DFT results

The H_i defect in half-Heusler YAuSn was studied in r2SCAN, against HSE06's band edges, where its H⁺ interstitial formation energy at the valence band edge equals 1.66 eV.